Simulation summary

crystal of ZnTe with arsenic doping of 10^18.2 per cm³, thermally annealed at 250 °C following 250 °C growth at anion share 0.23 under hydrogen at 10^−1 bar | Our DFT code (r²SCAN) | log10 of the p-type carrier density in 1/cm³: 18.05 | supersaturation (μ − μ$_{sat}$): -0.189 eV
bcc V, (100) surface plane | r2SCAN | surface energy: 2.6 J m⁻² [measured: V (bcc, Im-3m): mean surface energy 2.5 J/m²]
ThPt in Cmcm | r2SCAN | atomic volume: 25 Å3/atom
SnS with 30% SnSe, doped with 10^18.4 cm⁻³ Na, grown at 300 °C with anion share 1 | HSE (33% exact exchange) defect energies in mass action | log10 of the p-type carrier density in 1/cm³: 18.43 | supersaturation (μ − μ$_{sat}$): -0.121 eV
Pb$_5$CsF$_{11}$ in Cm | r2SCAN | calculated smallest direct gap: 4.78 eV
Au$_3$LaO$_6$ in C2/m | r²SCAN+rVV10 | net magnetic moment μ: 0.0 μ_B/atom
NiLaF$_7$ in P2$_1$, element: F, temperature: 800, vacancies: 0 | PET-MAD, by classical dynamics (remark: an upper limit) | log10 of the F tracer diffusivity D* (or its upper limit) from 800 K MD simulations of the pristine crystal with a universal ML force field: -7.35 cm²/s | log10 of the F-ion conductivity (or its upper bound) at 800 K in the defect-free crystal from MD with a universal machine-learning potential: -2.24 S/cm
solid solution of 2 mol% GaN in AlN, Mg-doped at a level of 10^15.5 cm⁻³, grown under hydrogen (10^0 bar, 1100 °C, anion share 1) and thermally annealed at 1000 °C | VASP (PBEsol) (remark: hydrogen from H2 or its compound with the anion, whichever gives it the lower chemical potential) | acceptor energy level: 0.252 eV
CH$_2$-bridged dimer HCC–Si(O)(O)–CH$_2$–Si–H | PBE | strain and crowding energy E$_{strain}$+crowding: 0.79 eV per dimer | ionization energy E$_I$: 3.65 eV
Bi$_2$CsF$_7$ in Cmmm | DD-r²SCANH with spin-orbit coupling | calculated E$_g$: 5.8 eV
LaPb$_4$KF$_{12}$ in C2/m | r2SCAN | ΔH$_f$: -3.0 eV per atom
In$_2$PdNi in Fm-3m, (110) surface plane, treated as non-magnetic | r²SCAN+rVV10 | E$_{vac}$ − E$_F$: 4.6 eV
Ca in a 700 nm Ga$_{17}$In$_{19}$N$_{36}$ layer doped at 1 × 10¹⁸ cm⁻³ | HSE06 with charge correction, band edges from PBE+U corrected to HSE06 | trap energy measured from the top of the valence band: 0.5189 eV
solid solution of 3 mol% MgTe in ZnTe, Li-doped at a level of 10^17.7 cm⁻³, grown under hydrogen (10^0 bar, 1000 °C, anion share 0.55) and thermally annealed at 450 °C | Our DFT code (r²SCAN) | supersaturation (μ − μ$_{sat}$): -0.941 eV
I on Si(111) at −1% strain | VASP (PBE) | grafting energy E$_{graft}$: -0.322 eV per site | IE: 4.80 eV
ThSb in Fm-3m | PBE | net magnetic moment μ: 0.0 μ_B/atom
LiAuI$_4$O$_{12}$ in C2 | HSE06 | calculated smallest direct gap: 3.68 eV
Pt/Ni/Ru(0001) surface (T = 25 °C, p = 1 Pa) | RPBE | minimum site-exchange energy with the second layer: 0.44 eV | O + H activation energy E$_a$: 0.83 eV | barrier height for OH + H: 0.24 eV
NiMgF$_6$ in R-3 | r2SCAN | hole self-trapping energy: 0.48 eV | self-trapped hole (STH) level above E$_v$: 1.17 eV
crystal of BAs grown at anion share 1 and a temperature of 800 °C, with beryllium doping of 10^19.75 per cm³ | Our DFT code (r²SCAN) (remark: in holes, at the solubility limit) | doping limit in cm⁻³ (log10): 19.29
NbAlB4 in P6/mmm | r2SCAN | ΔH$_f$: -0.4 eV per atom
PdLi$_2$Sb in Fm-3m, (311) surface plane | r2SCAN | E$_{vac}$ − E$_F$: 3.5 eV
Al$_7$Cu$_{16}$Tm$_6$ in Fm-3m, interstitial H atom (H$_{\mathrm{i}}$) | r2SCAN (remark: 4f moments left out) | interstitial hydrogen binding energy: 1.24 eV | effective volume of one added hydrogen atom: -2.6 Å^3 | H-induced change in net cell magnetic moment (one atom added): 0.00 μ_B
SnCa$_2$Ba$_2$SbF in Cmcm, ion: Ca, by: vacancy, directions: 1 | a learned potential (on structures that it relaxed and DFT didn't) | activation energy for Ca vacancy hopping (machine-learned force field): 0.40 eV